| crystal | case | theory | remark | binding energy relative to the free atom (positive = bound) [eV] |
|---|---|---|---|---|
| single W adatom on bare hexagonal La2O3(0001) | unreacted with the surface | HSE06+D3(BJ)//r2SCAN+rVV10 | the same calculation in r2SCAN+rVV10 missed its lab check | 2.21 |